Simulation summary

orthorhombic AgNTe2 in Cmmm
functional: r2SCAN+rVV10
interband ε2 (0.5 eV): 56
interband ε2 (0.75 eV): 14
interband ε2 (1 eV): 6.4
interband ε2 (1.25 eV): 14
interband ε2 (1.5 eV): 11
interband ε2 (2 eV): 3.1

triclinic C16H14CoN4O2S2 in P-1
functional: r2SCAN+rVV10
bulk modulus: 14 GPa

ThPaSi2O8 in I-4m2
functional: r2SCAN meta-GGA
nearest neighbours (Si–O): 1.63 Å
nearest neighbours (Pa–O): 2.35 Å
nearest neighbours (Th–O): 2.36 Å

SrPd2InGe in P4/nmm
functional: r2SCAN meta-GGA
colour CIELAB (L*): 85
colour CIELAB (a*): -3
colour CIELAB (b*): 21
colour CIELAB (C*): 21

Cs3TaTe4 in I-43m
functional: r2SCAN + SOC
valence split off energy: 0.40 eV
valence spin splitting: 1 meV
conduction spin splitting: 3 meV

Fe2(TeO3)3 in Pnma
functional: r2SCAN+U
nearest neighbours (Te–O): 1.91 Å
nearest neighbours (Fe–O): 1.99 Å

tetragonal Rb3Na2Cl3F2 in I4/mmm
functional: r2SCAN+rVV10
mean electron effective mass: 0.47 electron masses

monoclinic MgNiAu2O6 in C2/c
functional: r2SCAN+U
electrons per atom (filled shells, Ni 3d): 8.1
band centre from the Fermi level (filled shells, Ni 3d): -3.23 eV
electrons per atom (filled shells, Au 5d): 8.6
band centre from the Fermi level (filled shells, Au 5d): -4.42 eV
electrons per atom (filled shells, O 2p): 5.0
band centre from the Fermi level (filled shells, O 2p): -3.29 eV

Fr2LiCrCl6 in P-3m1
functional: r2SCAN+U+rVV10 shifted to the HSE06 gap
onset of direct absorption at 1 per μm: 4.41 eV
calculated onset above band gap: 0.15 eV
onset of direct absorption at 10 per μm: 4.69 eV
direct absorption at 589 nm: 0.00 per μm
efficiency of an ideal solar cell 0.5 μm thick by direct absorption: 0.0 %

cubic Sr2IrTaO6 in Fm-3m
functional: HSE06 hybrid DFT
calculated band gap: 3.5 eV

Yb4Rh7Ge6 in Im-3m
functional: r2SCAN meta-GGA
nearest neighbours (Rh–Ge): 2.55 Å
nearest neighbours (Yb–Rh): 2.94 Å

orthorhombic CsKLiBr3 in Cmcm
functional: r2SCAN+rVV10
electrons per atom (filled shells, Cs 5p): 6.0
band centre from the valence band top (filled shells, Cs 5p): -6.43 eV
electrons per atom (filled shells, K 3p): 6.0
band centre from the valence band top (filled shells, K 3p): -11.37 eV
electrons per atom (filled shells, Br 4p): 5.8
band centre from the valence band top (filled shells, Br 4p): -0.71 eV

FeSn2 in I4/mcm
functional: r2SCAN meta-GGA
interband ε2 (3 eV): 24
interband ε2 (5 eV): 9.8

monoclinic Na2BaThF8 in C2
functional: r2SCAN shifted to the HSE06 gap
refractive index at 589 nm (at 5° from c): 1.46
refractive index at 589 nm (nearly perpendicular to the bc plane): 1.47
refractive index at 589 nm (along b): 1.48

cubic Ti3Zn3C in Fd-3m
functional: r2SCAN meta-GGA
shear modulus: 98.1 GPa
Young's modulus: 239 GPa
Poisson ratio: 0.22
density: 6.15 g/cm³
hydrostatic bulk modulus: 141 GPa
universal anisotropy index: 0.00

CdPtRh2O6 in Cmmm
functional: r2SCAN meta-GGA
states at Fermi level with spin-orbit coupling: 0.41 per eV per atom

hexagonal Y5Sn3Ge in P63/mcm
functional: r2SCAN meta-GGA
absorption of a small sphere in water (400 to 700 nm): 17 μm²/μm³
absorption of a small sphere in water (700 to 1350 nm): 6.2 μm²/μm³

triclinic Mn3Fe4V6O24 in P-1
functional: r2SCAN+U
net magnetic moment: 0.0 μB per atom

cubic Cs2SbBr6Cl in Fm-3m
functional: r2SCAN+rVV10
band centre from the valence band top (filled shells, Br 4p): -2.26 eV
electrons per atom (filled shells, Cl 3p): 5.5
band centre from the valence band top (filled shells, Cl 3p): -1.22 eV

orthorhombic HfZrZn2In in Amm2
functional: r2SCAN meta-GGA
electrons per atom (filled shells, Hf 5d): 3.4
band centre from the Fermi level (filled shells, Hf 5d): -1.82 eV
electrons per atom (filled shells, Zr 4d): 3.4
band centre from the Fermi level (filled shells, Zr 4d): -1.62 eV
electrons per atom (filled shells, Zn 3d): 9.9
band centre from the Fermi level (filled shells, Zn 3d): -7.31 eV

rhombohedral MgPt3B in R-3m
functional: r2SCAN meta-GGA
nearest neighbours (Pt–B): 2.14 Å
nearest neighbours (Mg–Pt): 2.77 Å

monoclinic C6H4ClIO in P21/c
functional: r2SCAN+rVV10
calculated least direct gap with spin-orbit coupling: 3.49 eV

tetragonal Sr2Au4Zn3Ge in P-4m2
functional: r2SCAN meta-GGA
width of hyperbolic range: 0.00 eV
mean interband ε2 from 800 to 2500 nm: 50

α-Hg2Te2O7
functional: r2SCAN shifted to the HSE06 gap
onset of direct absorption at 1 per μm: 3.22 eV
calculated onset above band gap: 0.15 eV
onset of direct absorption at 10 per μm: 3.61 eV
direct absorption at 589 nm: 0.00 per μm
efficiency of an ideal solar cell 0.5 μm thick by direct absorption: 2.6 %